hexagonal MoCrC₂ (space group P6₃/mmc), ε_biax = -3% in the (0001) plane, all other strains zero by GGA-PBEsol => nearest-neighbor distance averaged over all atoms 2.035 angstrom, shortest Cr–neighbor distance in the first coordination shell 1.996 angstrom, longest center-to-vertex distance in the Cr coordination polyhedron 1.996 angstrom